DFT results

Formula, Symmetry, Case, Theory, Remark, Result
cubic diamond (carbon), -, "technetium substitutional (Tc_C), +1 charge state, spin-1, nearly tetrahedral (T_d)", HSE06 hybrid DFT, -, net spin on all the C atoms 0.42 electrons; net spin on all the Tc atoms 1.58 electrons
SiHBr(a) → SiH(a) + Br(a) on the Mo(321) facet, -, -, harmonic transition-state theory on RPBE//rev-vdW-DF2, "no saddle, as the path falls straight to the products", "log10 of the forward rate constant in s⁻¹ (200 °C) 11.7; log10 of the forward rate constant in s⁻¹ (300 °C) 11.8; log10 of the forward rate constant in s⁻¹ (400 °C) 11.8; log10 of the backward rate constant in s⁻¹ (300 °C, per site at unit coverages) 1.5"
substitutional C on the Si site near the SiO2/4H-SiC(1-100) interface, -, "in 4H-SiC at 0.3 Å from interface 2, a (3C, 1O)-coordinated site", HSE06 hybrid DFT, one site in one model; includes a wider rearrangement of the stack; this method missed its lab check, effective correlation energy U (charge +1) -0.76 eV
OH-terminated β-Ga2O3(010) with 5.8 terminal and 5.8 bridging hydroxyls per nm², -, "O atom (in C2H5O; bonded to C, and to Ga of the surface; accepting an H bond from O) of the adsorbed product of the step OH* + EtOH → OEt* + H2O, areal coverage of 0.73 per square nanometer", r2SCAN ΔSCF on r2SCAN+rVV10 geometries, not checked against measurements; the product may have lower forms, core-level O 1s binding-energy shift (relative to O bonded to H and C in gaseous EtOH) -2.71 eV; initial-state part of the O 1s shift (relative to O bonded to H and C in gaseous EtOH) -0.24 eV; final-state (screening) part of the O 1s shift (relative to O bonded to H and C in gaseous EtOH) -2.47 eV
diffusion of the interstitial C in bulk NiAl, -, -, RPBE, the same calculation in r2SCAN missed its lab check, migration barrier 0.41 eV
alpha-bismuth telluride, -, "scandium-on-bismuth substitution (Sc_Bi), μ_i = μ_i(pure element) for every species", r2SCAN+rVV10 with HSE06 band edges, not checked against measurements, formation energy with Fermi level in mid gap -2.75 eV; most stable charge with Fermi level in mid gap 0.00 e
N_O defect near the interface between amorphous HfO2 and the amorphous InGaZn4O7 beneath it, -, "d = 0.7 Å from interface 2 into a-HfO2, local coordination 3 × Hf", HSE06 hybrid DFT, one site in one model; the defect moves or rebonds away from this site; not converged with the cell's size; its depth differs with its charge; this method missed its lab check; includes rebonding, mass-weighted displacement ΔQ between the charge states (+4/-1) 29.9 amu^½ Å
niobium nitride, P-6m2, interstitial nickel diffusion, PBEsol on r2SCAN geometries, not checked against measurements, migration barrier (within the (001) plane) 3.89 eV; upper bound on the migration barrier (in all three dimensions) 4.11 eV; solution energy at the highest saddle (against bulk Ni) 9.65 eV
"dissociation of adsorbed Si2H6 into adsorbed SiH3SiH2 and adsorbed H on Ni-terminated δ-Ni2Si(100), axes ordered b < a < c, at a CH2CHCH2 precoverage of 2.9 nm⁻²", -, supercell area of 1.05 nm², harmonic transition-state theory on RPBE//rev-vdW-DF2, "the layer rearranges into a higher form than its reference, and a lower one may exist", "log10 of the reaction probability per collision from the gas (300 °C, if the layer doesn't block it) -0.4"
CoSi, P213, "B20 structure, in shear on (001) along [110], other stresses relaxed", r2SCAN meta-GGA, -, distance between the Co-Co neighbours that the load stretches most (at 0% shear strain) 2.695 Å; distance between the Co-Co neighbours that the load stretches most (at 1.4% shear strain) 2.718 Å; distance between the Co-Co neighbours that the load stretches most (at 3.5% shear strain) 2.755 Å; distance between the Co-Co neighbours that the load stretches most (at 7% shear strain) 2.819 Å; distance between the Co-Co neighbours that the load stretches most (at 10.5% shear strain) 2.891 Å; distance between the Co-Co neighbours that the load stretches most (at 14% shear strain) 2.966 Å
a-InGaZnO (In:Ga:Zn = 1:4:1), -, "O atom (bonded to 3 Ga; 3.72 Å from the defect) at interstitial H (charge -1; as a hydroxyl; nearest metals Zn at 2.3 Å, Ga at 2.3 Å, In at 2.5 Å, Ga at 2.8 Å and Ga at 3.0 Å)", r2SCAN meta-GGA, "not checked against measurements; a learned potential made the glass; metals trap two of the electrons, and in HSE06 such forms are almost never as stable as charge +1; without the cell's charged background, about 0.2 eV higher per unit of positive charge; with the core hole its sign may differ", initial-state O 1s binding-energy shift (relative to its element's mean in the defect-free film) -0.18 eV; initial-state O 1s binding-energy shift (relative to the same atom without the defect) 0.06 eV
OH-terminated amorphous Al2O3 (7.2 OH nm⁻²), -, "band of the bend of OH bonded to three Al (the lower in wavenumber of 2 such; one mode per cell) at the reacting site before the step O-H* + HfCl4 → O-HfCl3* + HCl, 1.1 nm² surface cell", DFT (PBEsol), "not checked against measurements; one small patch, and a learned potential made the glass; other bonds also changed, which the equation doesn't show", "infrared intensity (per cell, field normal to the surface) 12 km/mol"
excess Co atom dissolved in P-doped SiO2 glass with P:Si of 1:8, -, "charge state 0, averaged over cells", DD-PBE0 on r2SCAN geometries, not checked against measurements; the glass is a bond-switching model; a lower path may be missing; an electronic state is unsure, barrier to migrate 10 Å from its lowest site 2.99 eV
"C-doped AlN (P63mc, 1.39% of Al sites substituted, 6.7×10²⁰ cm⁻³)", -, "neutral dopants in periodic images, cell of undoped host at r2SCAN, C_s, no SOC", r2SCAN meta-GGA, "not checked against measurements; another form is close in energy, and other methods may prefer it", shift of the valence band edge on doping (aligned at the host's cores) 0.028 eV; spectral weight kept by the valence band edge 86 %; share of the valence band edge on C 0.0 %; spin splitting of the valence band edge (minority minus majority) 0.001 eV
dititanium nitride, P42/mnm, "bromine at an interstitial site (Br_i), Br at its most stable position, relative to Br2 gas", RPBE on rescaled r2SCAN geometries, not checked against measurements, solution energy (without zero-point energy) 4.27 eV; solution energy (with zero-point energy from r2SCAN) 4.31 eV
the aqueous cleavage of the Si-Si bond of Si(OH)3-Si(SiH3)2GeH3 (a cluster model of SiGe) by HF2⁻, -, "3 further explicit waters, etchant at 1 mol/L, associative path", ωB97M-V/SMD//B3LYP-D4, this method missed its lab check, gas-phase electronic part of the Gibbs energy barrier at 25 °C -112.6 kJ/mol; continuum solvation part of the Gibbs energy barrier at 25 °C 80.4 kJ/mol; zero-point part of the Gibbs energy barrier at 25 °C 11.2 kJ/mol; thermal enthalpy part of the Gibbs energy barrier at 25 °C -0.6 kJ/mol; entropic (-TΔS) part of the Gibbs energy barrier at 25 °C 55.8 kJ/mol
Si2H6(ads) → SiH3SiH2(ads) + H(ads) on Me-amd-precovered (2.5 nm⁻²) Rh(111), -, "1.57 nm² cell, Me-amd: N,N'-dimethylacetamidinate", r2SCAN+rVV10//rev-vdW-DF2, not checked against measurements; it may split as it lands; an adsorbate has partly split; the slab's lower magnetic state isn't used, reaction energy (each species adsorbed separately) -5.14 eV
(101) face of alpha-cristobalite SiO2 carrying 4.9 hydroxyls per square nanometre as single silanols, -, "Sr atom (bonded to 10 C, and to 2 O of the surface) of intact adsorbed Sr(C5Me5)2, areal coverage of 0.61 per square nanometer", HSE06 ΔSCF on r2SCAN+rVV10 geometries, "not checked against measurements; at best metastable, as a reacted form is lower", core-level Sr 3d5/2 binding-energy shift (relative to Sr bonded to 10 C in gaseous Sr(C5Me5)2) -0.30 eV
monoclinic zirconia, -, "lanthanum–lanthanum complex (La_Zr–La_Zr), charge -1, spin 1/2, about C1 symmetry, nucleus: Zr with 7 O at 2.07 to 2.20 Å, 2.18 Å from the atom with the most spin", DD-PBE0 on HSE06 geometries, "this charge is never the stable one; the sign means little, as η is near 1", quadrupole coupling eQVzz/h of ⁹¹Zr -28.3 MHz
a bilayer of HfSSe (S-Hf-Se from the bottom) on ZrS2 sliding from AbC AbC to AbC BcA stacking, -, "sites lettered from the bottom, anions in capitals, strained to a common lattice", rev-vdW-DF2, not checked against measurements, lattice constant 3.667 Å; change in the electrostatic potential step (vacuum above minus below) -22.6 mV; switchable 2D polarization (half the magnitude of the change in the vertical dipole per area) 0.100 pC/m
hydroxylated anatase TiO2 (001) facet with 4.7 singly coordinated OH groups per nm², -, "surface Ti atom (bonded to 5 O, and to N of the adsorbate; 1.6 Å below the adsorbate-free surface's top heavy atom) beside intact adsorbed HNMe2, areal coverage of 0.78 per square nanometer", HSE06 ΔSCF on r2SCAN+rVV10 geometries, "the real surface's full reconstruction is left out; at best metastable, as a reacted form is lower; less sure for a transition metal in a compound", core-level Ti 2p3/2 binding-energy shift (relative to the substrate's own line) -0.23 eV
ZB gallium arsenide, -, "magnesium–silicon complex (Mg_Ga–Si_As), charge 0, atom: Ga with 1 Si at 2.38 Å and 3 As at 2.45 to 2.51 Å, 2.4 Å from the defect", HSE06 ΔSCF on r2SCAN geometries, "such values missed their lab check, which had only other elements; one k-point can split like atoms by about 0.3 eV; less sure, as charge may have moved towards the hole", core-level Ga 2p binding-energy shift (relative to the perfect crystal) -0.24 eV
"hydrogen interstitial defect in a-In-Sn-O, In/Sn = 9/1", -, sample-averaged, HSE06 (relaxed in HSE06) + transition-state theory with r2SCAN prefactors, "a learned potential made the glass; the activation energy is too high, to judge by measurements on In-Ga-Zn oxides", "activation energy of the defect's diffusivity (charge +1, 100 to 400 °C) 1.17 eV"
Si–Si oxidation by HO2⁻(aq) in silicon modeled as the SiH2(SiH3)-SiH3 cluster, -, "oxidation via a stepwise pathway, no additional explicit solvent water, etchant at 1 M", r2SCAN-D4/SMD//B3LYP-D4, "this method missed its lab check; with so few waters the separated reactants lie too high, so the etchant seems too reactive", "Gibbs energy of the reactant complex relative to the separated reactants (25 °C) 21.4 kJ/mol; Gibbs energy of the first intermediate relative to the separated reactants (with the bond whole, 25 °C) -19.9 kJ/mol; Gibbs energy of the second transition state relative to the separated reactants (Si-O forms and Si-O breaks, 25 °C) 15.4 kJ/mol; Gibbs energy of the second intermediate relative to the separated reactants (adduct, 25 °C) -17.3 kJ/mol; Gibbs energy of the third transition state relative to the separated reactants (Si-O forms, Si-Si breaks and O-O breaks, 25 °C) -18.1 kJ/mol; Gibbs energy of the product complex relative to the separated reactants (25 °C) -511.4 kJ/mol"
amorphous In-Ga-Zn oxide (In:Ga:Zn = 3:1:1), -, "O atom (of a hydroxyl; neighbours Zn at 2.05 Å (which has 5 O), In at 2.21 Å (5 O), In at 2.50 Å (7 O); H at 0.979 Å; 0.98 Å from the defect) at interstitial H (charge -1; as a hydroxyl; nearest metals Zn at 2.6 Å, In at 2.9 Å, In at 2.9 Å, Ga at 3.0 Å and In at 3.1 Å)", LAK on r2SCAN geometries, "such values missed their lab check; a learned potential made the glass; it may ionize in a larger cell; metals trap two of the electrons, and in HSE06 such forms are almost never as stable as charge +1", quadrupole coupling C_Q of ¹⁷O -5.69 MHz; field-gradient asymmetry η 0.35
a-In-Zn-O (cation ratio In:Zn = 5:1), -, "In atom (bonded to 5 O and 1 H; to 6 O without the defect; 1.98 Å from the defect) at an O vacancy holding one H (charge +1; as H on metal; the missing O was bonded to 3 In; nearest metals In at 1.9 Å, In at 2.0 Å, In at 2.1 Å, In at 3.6 Å and In at 3.7 Å)", r2SCAN meta-GGA, "such values missed their lab check, which had only other elements; a learned potential made the glass", quadrupole coupling C_Q of ¹¹⁵In 202 MHz; field-gradient asymmetry η 0.09
the aqueous cleavage of the Hf-N bond of Hf(OH)3-NHHf(OH)3 (a cluster model of the oxidised surface of a nitride of Hf) by water, -, "3 further explicit waters, in pure water, hydrolysis", r2SCAN-D4/SMD//B3LYP-D4, "this method missed its lab check; the metal has fewer neighbors than in many solids, so may react far more easily than its film; the metal may hold too few waters; ωB97M-V's barriers on metals are below measured ones; forms with a further bridge, which can be much lower, were left out", "Gibbs energy barrier at 25 °C (largest rise from the reactants or any minimum reached first) 61.0 kJ/mol; log10 of the Eyring rate per bond in s⁻¹ (25 °C, in pure water) 2.1"
NiSi2, Fm-3m, "O migration by the interstitial mechanism, at the highest saddle for diffusion in three dimensions, O next to 3 Si and 1 Ni", r2SCAN meta-GGA, -, shortest O-Si distance 1.69 Å; shortest O-Ni distance 1.98 Å; distance of O from the nearest ideal Si site 1.31 Å; length of O's hop 1.57 Å
the reactant complex of the gas-phase ligand exchange PtHF5 + AlH3 → PtH2F4 + AlH2F, -, triplet, ωB97M-V//ωB97X-D3(BJ), "not checked against measurements; a species has a lower, rearranged form; strong spin-orbit coupling is left out", enthalpy at 298 K relative to the separated reactants -413.6 kJ/mol
a-Ga-Zn-O (cation ratio Ga:Zn = 2:1), -, "Zn atom (bonded to 4 O; 2.99 Å from the defect) at an O vacancy (charge +2; the missing O was bonded to 2 Ga and 1 Zn; nearest metals Zn at 1.8 Å, Ga at 2.1 Å, Ga at 2.6 Å, Zn at 3.0 Å and Ga at 3.3 Å)", r2SCAN meta-GGA, "such values missed their lab check; a learned potential made the glass; the sign means little, as η is near 1", quadrupole coupling C_Q of ⁶⁷Zn 20.2 MHz; field-gradient asymmetry η 0.98
CdF2(111), -, "ligand transfer F* + TiCl4 → Cl* + TiFCl3, which hands Cl to a top Cd atom (originally bonded to 7 F), 1.50 nm² cell", ωB97M-V//r2SCAN+rVV10, r2SCAN+rVV10 missed its lab check on barriers; a higher saddle may lie on the way; a more strongly bound state lies off this path, "overall barrier (largest rise from any state to a later one, desorption included) 1.12 eV"
intermediate in the aqueous oxidation of the Si-H bond of Si(OH)3-H by H2O2 with HCl, -, "3 further explicit waters, etchant at 1 mol/L, its parts already together, multistep oxidation; at this point: adduct", B3LYP-D4/C-PCM, -, Si-H distance (bond to the leaving group) 1.476 Å